Calculated properties

With DFT-r2SCAN, we obtain for Hf replacing Cd (HfCd) in cubic CdTe (charge +2, atom: Te with 1 Hf at 2.75 Å and 3 Cd at 2.98 to 2.99 Å, 2.8 Å from the defect) a ground-state q$_{Bader}$(Te) of -0.78 e and a Bader charge difference Δq of Te (defective minus pristine crystal) of -0.18 e.